Calculated properties

According to HSE06+D3(BJ), HfTi2Te6 in P-31m, trigonal (remark: doubtful: it includes the strain energy of another functional's geometry) has a formation energy of -0.85 eV per atom. At the r²SCAN+D3(BJ) level, a 2D slab of Hf3S2SeTe3 in R3, rhombohedral (layer number N = 1) shows a formation energy of -1.28 eV per atom.